DFT results

gaseous WF3Cl2, name: dichlorotrifluorotungsten | r²SCAN-D4//ωB97X-D3(BJ) (remark: not checked against measurements) | vertical IP: 8.84 eV | IP_ad: 8.45 eV | vertical electron affinity (VEA): 1.95 eV | adiabatic EA: 2.65 eV | vertical detachment energy (VDE) of the anion: 3.09 eV
bond scission in Mo(NH2)Br2* to give MoBr2* and NH2* on a β-Mo2N(001) slab terminated by Mo and N atoms | r²SCAN+rVV10//rev-vdW-DF2 (remark: the same calculation in rev-vdW-DF2 missed its lab check) | intrinsic activation energy of the surface step, from the adsorbed reactant: 0.64 eV
gas-phase dissociation CH2FCF2⁺ → CH2=CF2 + F⁺, parent molecule: 1,1,2-trifluoroethyl radical | ωB97M-V//ωB97X-D3(BJ) (remark: not checked against measurements) | reaction energy for dissociation at 0 K: 11.19 eV
surface reaction I2_ads → 2 I_ads at the Al/Rh-terminated (110) surface of RhAl | RPBE//rev-vdW-DF2 (remark: no saddle, as the path falls straight to the products; a reactant or product has no intact minimum) | highest energy on the proposed pathway, relative to the vapour-phase reactant: -2.06 eV